Computed values

rutile tin dioxide, In at the Sn position, charge -1 by r²SCAN => on-site force constant of In along the softest direction 13.0 eV/Å², on-site IFC of In (intermediate axis) 19.0 eV/Å², largest eigenvalue of the on-site force-constant matrix of In 24.9 eV/Å²
zinc-blende Ge0.5Si0.5, In at the Si position, ordered model, charge -1 by r²SCAN => onsite force constant Φii of the indium atom along any direction 10.8 eV/Å²
bromellite (beryllium oxide), In at the Be position, charge -1 by HSE (remark: from a small supercell, whose images affect the defect strongly) => on-site force constant of In along the softest direction 17.2 eV/Å², on-site IFC of In (intermediate axis) 18.1 eV/Å², largest eigenvalue of the on-site force-constant matrix of In 18.1 eV/Å²
zinc-blende aluminum arsenide (F-43m, no. 216), In at the Al position, neutral by GGA-PBEsol => onsite force constant Φii of the indium atom along any direction 8.9 eV/Å²